[rSCAN] Ag2AuVSe4 in P-42m (remark: doubtful: the cell and its end members may not have kept one structure): Au3VSe4–Ag3VSe4 mixing energy (P-43m endmembers as reference) = -0.292 meV per atom
[GGA-PBEsol] Ca2AuCu in P4/mmm, neutral Ca vacancy, 32-atom cell: electronic density of states near the Fermi level (within about 0.4 eV) = 0.619 states/eV per atom